DFT results

HSE06+D3 gives SnSiSSe₃ (space group P2₁/m) a theoretical band gap of 1.3 eV.